Task: estimate the r2SCAN+D3(BJ) result for the (100) surface of Be2Cd3S4Te (space group I-4m2) (5.8 Å film).
Answer: ionization energy 4.22 eV